Within LDA, Bi substituting for Sb (4-fold site) in La2Ni4GeSb3 in P-4m2 (1 in 12) is found to have an electronic density of states near the Fermi level (within about 0.4 eV) of 0.548 states/eV per atom.

BaIn in #63 was studied in r²SCAN, where its mean atomic volume equals 36.4 Å³ per atom.

Within HISS+SOC, a (010) surface slab of Ni₂GaP (film thickness ~8 Å, plane indexed on the ordered lattice, As replacing the outermost P atoms) is found to have an electron work function of 4.98 eV.

a LaRuZn(101̄0) slab in #189 (slab thickness = 12.0 Å) was studied in MS-B86bl, where its electronic density of states near the Fermi level (within about 0.2 eV) equals 0.535 states/eV per atom.